a Si vacancy near the interface of nitrided SiO2 on the polar faces of 4H-SiC (3.8 Å into the 4H-SiC from interface 2, the C face, (000-1), of 4H-SiC against nitrided SiO2, at a site bonded to 4 C) was studied in HSE06 (remark: one site in one model; this method missed its lab check), where its vertical -2 → -3 trap level referenced to the VBM of 4H-SiC equals 3.25 eV, its lattice relaxation energy following the vertical -2 → -3 transition equals 0.42 eV, its vertical -3 → -2 trap level referenced to the VBM of 4H-SiC equals 2.44 eV, its lattice relaxation energy following the vertical -3 → -2 transition equals 0.38 eV and its mass-weighted atomic displacement on charge capture or emission, ΔQ (-2/-3) equals 1.0 amu^½ Å.